Simulation summary

When ordered NaI0.5Br0.5 (No. 123) is calculated with PBEsol, the arithmetic mean of the Voigt and Reuss shear moduli is 10.18 GPa, the Hill-averaged Young's modulus is 25.84 GPa, the highest Γ-point phonon frequency of the simulation cell is 167.6 cm^-1, the energy of mixing ΔE_mix (reference states: NaI and NaBr, both in space group Fm-3m) is 20.98 meV atom⁻¹, the Poisson's ratio ν_H in the Hill approximation is 0.270 and the aggregate compressional wave velocity V_P is 3.025 km s⁻¹.